{"compound": "galena (lead sulphide)", "space_group": "Fm-3m", "system": "(1 1 0) face, 8.5 Å thick", "experiment": "PbS (Fm-3m): electron affinity 4.6 eV (300 K)", "method": "r²SCAN", "electron affinity [eV]": 3.2}